Calculated properties

Task: estimate the PBEsol on r2SCAN+rVV10 geometries result for the Sr5Ti4O13 member of the Ruddlesden-Popper homologous series ((001) film at -3% biaxial strain, space group Ccce, the ideal Ruddlesden-Popper cell's axes a ≤ b) (remark: not checked against measurements).
Answer: average BEC of Sr along a 2.46 e, average Z*bb(Sr) 2.46 e, mean strontium Born dynamical charge along c 2.67 e, average BEC of Ti along a 7.39 e, average Z*bb(Ti) 7.39 e and mean titanium Born dynamical charge along c 5.95 e

Q: What does PBE0-D3(BJ)//ωB97X-D3(BJ) give for F⁺ fragment ion production via e⁻ + TiF3(NH2) → TiF2(NH2) + F⁺ + 2e⁻ in the gas phase (remark: not checked against measurements)?
A: The minimum energy thermochemically required for the reaction at 0 K is 23.07 eV.

Task: estimate the HSE06 result for oxygen vacancy (V_O) close to the interface between amorphous SiO2 and amorphous InGaZnO4 (2.2 Å deep in the a-InGaZnO4 layer measured from interface 2, bonded to 1 Ga and 2 Zn) (remark: one site in one model).
Answer: integrated spin density in charge state +1 1 μ_B, R_min(Zn-Zn) across the vacancy (charge +1) 2.65 Å and highest Hirshfeld atomic spin density, on Zn, q = +1 0.33 μ_B

Task: estimate the detailed balance with unit sticking on optB88-vdW//rev-vdW-DF2 result for Al(N(CH3)2)I2 adspecies on the (111) surface of Al/Sc-terminated Al3Sc (remark: the same calculation in rev-vdW-DF2 missed its lab check on binding energies).
Answer: log10(k_des/s⁻¹) at 200 °C -7.4, log10(k_des/s⁻¹) at 300 °C -3.0 and log10(k_des/s⁻¹) at 400 °C 0.0

Q: What does TASK on r2SCAN geometries give for β-Ga2O3 (C2/m) with Zr on 1.67% of the Ga sites (6.3×10²⁰ cm⁻³) (periodic array of neutral dopants, site beside 6 O, at the undoped r2SCAN lattice, no spin-orbit coupling) (remark: not checked against measurements)?
A: The centre of the Zr d level in the conduction band measured from the top of the valence band is 5.78 eV, the E_min − E_VBM for the Zr d level in the conduction band is 5.49 eV, the upper edge of the Zr d level in the conduction band relative to the VBM is 5.98 eV, the Zr d-level occupancy (level in the CB) is 0.0 % and the fraction of the conduction-band Zr d level localized on Zr is 70 %.

Task: estimate the transition-state theory on optB88-vdW//r2SCAN+rVV10 result for the reaction [C2H6N]* + Ru(dmbd)(CO)3 → [C2H6N]Ru(dmbd)(CO)2* + CO (Ru(dmbd)(CO)3 = tricarbonyl(2,3-dimethylbutadiene)ruthenium) at a full inhibitor layer of bis(dimethylamino)dimethylsilane (bound by SiMe2(NMe2)2 → SiC4H12N* + C2H6N*; 1.1 per nm²), less one molecule per cell, on bare TiN(100) surface (at a gas pressure of 10 Pa, in a 1.78 nm² simulation cell) (remark: not checked against measurements; with estimated vibrations).
Answer: Ea for desorption of the gaseous product (Arrhenius, 250 °C) 0.30 eV and decadic logarithm of the rate constant for release of the gaseous product from the surface in s⁻¹ at 250 °C 12.8

Q: What does HSE06 band edges on the r2SCAN+rVV10 line-up give for FE PbTiO3 (tetragonal, P4mm, (001) orientation) contacted on both sides by VN(001) electrodes shorted together (17 cation planes thick, ending in TiO2, rock-salt VN strained to fit the film, abrupt single-domain model) (remark: this method missed its lab check; the electrode is strained by up to 5.3%; sensitive to the k-mesh; carriers spilled into the film in r2SCAN+rVV10, so barriers and fields reflect a pinned band edge, not the interface)?
A: The electron barrier height for polarization directed away from the interface is 0.71 eV, the electron injection barrier at the electrode to which the polarization points is 0.12 eV, the p-type SBH (polarization away from the interface) is 2.17 eV and the hole barrier height for polarization directed toward the interface is 2.76 eV.

Task: estimate the r2SCAN+rVV10 result for the reaction Ge2H6(g) → GeH3* + GeH3* (dissociative adsorption) at the two atoms of one dimer (bare Si and bare Si) on Si(001) 2×1 surface, H-terminated away from the reaction site, with one Sn atom immediately beneath the site (2.36 nm² supercell).
Answer: ZPE shift of the initial-state adsorption energy (before reaction) 0.01 eV and zero-point energy correction to the reaction energy from the separated reactants to the product 0.04 eV

Task: estimate the CCSD(T)//ωB97X-D3(BJ) result for the gas-phase dissociative electron attachment e⁻ + GeH2(NH3) → GeH(NH3)⁻ (as loosely held pieces) + H (remark: not checked against measurements).
Answer: minimum energy thermochemically required for the reaction at 0 K 2.44 eV

Q: What does r2SCAN+rVV10 give for the etch reaction InF3(s) + 2 C2H6(g) → InF(C2H5)2(g) + 2 HF(g) of InF3(s) (space group R-3c)?
A: The energy of the overall reaction per atom removed is 5.11 eV.

Q: What does rev-vdW-DF2 give for the reaction Ta(N(CH3)2)5(g) + 2 SiCl4(g) + 3/2 H2(g) → TaSi2(s) + 5 HCN(g) + 5 CH4(g) + 8 HCl(g) (remark: this method missed its lab check, putting depositions too far uphill)?
A: The ΔE_elec of reaction is 12.06 eV, the reaction free energy at 200 °C with each gas at 1 bar is 1.13 eV, the reaction free energy at 300 °C with each gas at 1 bar is -0.87 eV and the reaction free energy at 400 °C with each gas at 1 bar is -2.88 eV.

Q: What does HSE06 give for Sb-for-Ga substitution in a freestanding monolayer of GaS (remark: such sites, shapes and spins missed their lab check)?
A: The total magnetic moment (spin only) in charge state 0 is 0.0 μ_B, the distance from Sb to the nearest S atom, charge state q = 0 is 2.46 Å, the Bader charge on Sb (q = 0) is 0.73 e, the total magnetic moment (spin only) in charge state -1 is 1 μ_B, the distance from Sb to the nearest S atom, charge state q = -1 is 2.52 Å and the Bader charge on Sb (q = -1) is 0.41 e.